Within MACE-MPA-0 (machine-learned potential), Cu2SeP (R-3m) is found to have an atomic volume of 15.8 Å³/atom.